Computed values

| Crystal | Symmetry | Case | Method | Remark | Result |
|---|---|---|---|---|---|
| CaInF5 | C2/c | Mg on the In site, at the defect's most favorable μ limit | r2SCAN with HSE06 band edges | further charges may be stable | formation energy E_f of the defect with charge 0 for a Fermi level at the top of the valence band 0.26 eV; formation energy E_f of the defect with charge -1 for a Fermi level at the top of the valence band 3.66 eV |
| Sr2ZnSbP | P21/m | P vacancy defect, at the defect's most favorable μ limit | r2SCAN+rVV10 with HSE06 band edges | further charges may be stable | formation energy E_f of the defect with charge +2 for a Fermi level at the top of the valence band 0.98 eV; formation energy E_f of the defect with charge +1 for a Fermi level at the top of the valence band 0.56 eV; formation energy E_f of the defect with charge 0 for a Fermi level at the top of the valence band 1.52 eV |